Crystal & Space group & Case & Functional & Remark & Result & observed \\
\hline
MoVSeTe3 & C2/m & sheet, 4 layers & DFT-LDA & - & calculated band gap 0.00 eV & - \\
yttrium iridium telluride Y7Ir2Te2 & Imm2 & - & MACE-MPA-0 (machine-learned potential) & - & formation energy per atom -0.93 eV per atom & - \\
CdGaSbSe & R3m & - & r2SCAN+SOC & - & harmonic average of the effective mass of holes over crystal directions 0.068 m_e & - \\
Pd5Zn2Al intermetallic & I4/mmm & - & DFT (PBEsol) & - & average DOS within approximately ±0.2 eV of the Fermi level 0.301 states/eV per atom; G_H 60.72 GPa; E_VRH 163.7 GPa; stiffness matrix element C11 245.3 GPa; stiffness matrix element C12 133.1 GPa; stiffness matrix element C13 161.2 GPa & - \\
Sc4InGeC2 & P-6m2 & (11-20) facet, d_slab = 6.6 Å & HSE06 hybrid DFT & - & calculated band gap 0.00 eV & - \\
nickel tin antimonide Ni3Sn2Sb2 & Cm & (010) facet, d_slab = 4.0 Å & MACE-MPA-0 (machine-learned potential) & - & surface energy per unit area 0.79 J/m2 & - \\
BaMgPb intermetallic & P4/nmm & - & DFT (PBEsol) & - & V/N 33.0 Å³/atom & - \\
zinc molybdenum oxide ZnMoO4 & P2/c & - & DD-RSH-CAM & - & calculated largest gap near E_F 4.427 eV; calculated electronic gap between occupied and empty levels 4.427 eV & band gap = 3.22 eV (wolframite) \\
Sc2RhIn8 intermetallic & P4/mmm & - & DFT (PBEsol) & - & average DOS within approximately ±0.4 eV of the Fermi level 0.393 states/eV per atom & - \\
TiSi7C8 & Cm & C_Si⁰ defect (site 5 of 7), supercell size: 64 atoms, reference: pure elements & PET-OMat-S (machine-learned potential) & doubtful: the cell isn't fully relaxed & defect formation enthalpy ΔH_f 3.62 eV & - \\
ordered Si0.5Sn0.5 & Pnnm & (110) facet, d_slab = 9.8 Å, hydrogen termination & MACE-MPA-0 (machine-learned potential) & - & E_surf with the bulk solid and H2 molecules as reference states 0.315 J/m2 & - \\
Ba2MgSO6 & Fm-3m & (110) facet, d_slab = 5.5 Å & PET-MAD-S 1.6+D3(BJ) (machine-learned potential) & - & surface energy per unit area 1.45 J/m2 & - \\
indium aluminum arsenide In5Al2As7 & I-4m2 & In_Al⁰ defect, supercell size: 28 atoms, reference: pure elements & DFT-LDA & doubtful: it includes the strain energy of another functional's geometry & defect formation enthalpy ΔH_f 0.40 eV & - \\
Au2As2SeS & Pc & - & r2SCAN+D3(BJ) & - & V/N 22.6 Å³/atom & - \\
Ga3Al2N2As3 & Cm & Hg_Al defect (next to 2 N), 1 in every 8 substituted & GAM & - & calculated electronic gap between occupied and empty levels 0.000 eV & - \\
NaAgV2O4F4 & P2/c & Cu_i⁰ defect, 48 atoms/cell & DFT-LDA & - & total spin moment per cell 1 μ_B; highest spin magnetic moment among all atomic sites 0.504 μ_B & - \\
Zr2VAl3 intermetallic & R-3m & v_Zr⁰ defect, 24 atoms/cell & r2SCAN meta-GGA & doubtful & average DOS within approximately ±0.4 eV of the Fermi level 0.616 states/eV per atom; spin polarisation near the Fermi level 7.30 %; total spin moment per cell 4.272 μ_B; highest spin magnetic moment among all atomic sites 1.835 μ_B & - \\
strontium nickel vanadium oxide SrNi2V2O8 & R-3 & - & DFT (PBEsol) & - & highest spin magnetic moment among all atomic sites 1.362 μ_B & - \\
TiPt12Sn3 intermetallic & P4/mmm & V_Pt⁰ defect (site 4 of 5), supercell size: 32 atoms, reference: pure elements & PET-OMat-S (machine-learned potential) & - & defect formation enthalpy ΔH_f 1.29 eV & - \\
potassium iron silver fluoride KFeAgF6 & C2 & (100) facet, d_slab = 8.8 Å & HSE06 hybrid DFT & - & calculated band gap 2.30 eV & - \\
ZrCu2Ga intermetallic & P63/mmc & (10-10) facet, d_slab = 3.6 Å & r2SCAN meta-GGA & - & surface energy per unit area 2.17 J/m2 & - \\
ordered Zr0.5Ti0.5O2 & Cm & - & optB88-vdW & doubtful: it includes the strain energy of another functional's geometry & excess enthalpy over a mechanical mixture of C2/m TiO2 and C2/m ZrO2 27.90 meV/atom & - \\
BaIrPtO6 & P312 & - & DFT (PBEsol) & doubtful: the moment doesn't fit the electron count, so bands are partly filled on this k-mesh & average DOS within approximately ±0.4 eV of the Fermi level 0.619 states/eV per atom; spin polarisation near the Fermi level 6.96 %; highest spin magnetic moment among all atomic sites 0.566 μ_B & - \\
yttrium platinum palladium boride Y2Pt2Pd4B & I4/mmm & Ti_Y defect, 25% Ti-doped & HSE06 hybrid DFT & - & average DOS within approximately ±0.4 eV of the Fermi level 0.275 states/eV per atom; spin polarisation near the Fermi level 9.53 %; total spin moment per cell 2.048 μ_B; highest spin magnetic moment among all atomic sites 1.381 μ_B & - \\